Compound  Space group  System  experiment  Functional  Remark  Result
Au2V  I4/mmm, #139  -  -  r²SCAN  not the ground state  lowest optical phonon at the zone centre (negative if imaginary) 111.7 cm⁻¹
ordered Cd0.75Zn0.25Te  Amm2, #38  +3% uniaxial strain along [100], other dimensions held  -  bond-order (force field)  -  lowest optical phonon at the zone centre (negative if imaginary) 49.44 cm⁻¹
AuPd2V  P4/mmm, #123  +0.75% uniaxial strain along [100]  -  TM  -  theoretical band gap 0.00 eV
AgAs2In3Se2  P-4m2, #115  -  -  N12-SX  -  theoretical band gap 0.47 eV
InLuMgSc  F-43m, #216  on the lattice of MgLaScIn  -  r²SCAN+rVV10  -  density of states within about 0.2 eV of the Fermi level 0.769 states/eV per atom; mean Fermi velocity 3.525 10⁵ m/s
Li2Ni3Si  R-3m, #166  -  -  GGA-PBEsol  -  density of states within about 0.2 eV of the Fermi level 0.459 states/eV per atom; shear modulus (Hill average) 66.50 GPa; Young's modulus (Hill average) 168.7 GPa; elastic constant C11 210.4 GPa; elastic constant C12 71.55 GPa; elastic constant C13 73.73 GPa
AsNa3S4  I-43m, #217  -  -  r²SCANh  -  theoretical band gap 2.72 eV
GaGd3O  Pm-3m, #221  -3.6% uniaxial strain along [001], other dimensions held  -  HSE12s  not the ground state  density of states within about 0.2 eV of the Fermi level 0.449 states/eV per atom; spin polarisation near the Fermi level 35.72 %; largest spin moment on one atom 7.179 μB; energy relative to the unstrained cell 13.56 meV/atom; uniaxial stress, positive in tension -5.673 GPa
ordered In0.5Ga0.5S  P2_1/m, #11  -  -  GGA-PBEsol  -  theoretical band gap 0.66 eV
Cl4CsGeRb  I4mm, #107  -1% uniaxial strain along [110]  -  HSE  -  volume 33.5 Å³/atom
Zn2PbSiN4  Pm  -  -  HSE12  -  theoretical smallest direct gap 0.737 eV
phi-AgIn2  -  -4.5% biaxial strain in the (110) plane, other dimensions held  -  HISS  without LO-TO splitting  highest zone-center phonon 237 cm-1
Co2HfV  P4/mmm, #123  -  -  HSE  -  volume 14.4 Å³/atom
MnTe  Cmc2_1, #36  +1.6% uniaxial strain along [100]  -  GGA-PBEsol  -  magnetic moment 0.00 μB/atom
RuV2  I4/mmm, #139  -  -  LDA  -  volume 12.6 Å³/atom
AlPt2Ta  Pmm2, #25  -  -  r²SCAN  -  volume 15.6 Å³/atom
MgO3Sn  R-3c, #167  -  -  GGA-PBEsol  without LO-TO splitting  highest zone-center phonon 691 cm-1
ordered Ta0.25Nb0.75As0.25P0.75  Cm, #8  -  -  r²SCAN  -  density of states within about 0.4 eV of the Fermi level 0.215 states/eV per atom; highest zone-centre vibration of the computed cell 394.5 cm⁻¹; energy of mixing from Nb4AsP3 and Ta4AsP3 in the Cm structure -0.222 meV/atom
Sc2NO  C2/m  -  -  HSE  -  theoretical band gap 0.00 eV
monoclinic O3W  P2_1/c, #14  -  smallest direct gap 3.5 eV (direct optical gap, photoelectrochemical)  HSE  -  theoretical smallest direct gap 2.674 eV
TaW3  R-3m, #166  -  -  SOGGA  -  volume 16.0 Å³/atom
Cl2SSr2  R-3m, #166  -  -  vdW-DF-cx  -  formation energy -2.63 eV/atom
CuPdSnZr  F-43m, #216  -  -  vdW-DF3-opt1  -  lowest optical phonon at the zone centre (negative if imaginary) 112.0 cm⁻¹
SrAgAl6  P4/mmm  -  -  PBEsol+D3(BJ)  -  density of states within about 0.2 eV of the Fermi level 0.291 states/eV per atom